We ran r2SCAN+SOC on Hf3 Sb4 Ta1 (R3) (remark: doubtful) and found that its mixing enthalpy with respect to P213 HfSb and P213 TaSb is -5.566 meV per atom.